First-principles data

Task: estimate the linear response in r2SCAN result for TiZr2N2 in C2/m.
Answer: electron-phonon coupling constant λ (r2SCAN) 0.34

Q: What does DFT-r2SCAN give for scandium thiophosphate in P2_1/c?
A: The heat of formation is -1.1 eV/atom.

Task: estimate the r2SCAN+rVV10 result for CrNiF6 in R-3.
Answer: magnetic moment 0.0 Bohr magnetons per atom

Q: What does r2SCAN+rVV10 give for ScSbF6 in Pnma?
A: The crystallographic density D_x is 4.49 g cm⁻³, the E_compound − E_competing phases is 10 meV atom⁻¹ and the crystal binding energy relative to isolated atoms is 4.93 eV/atom.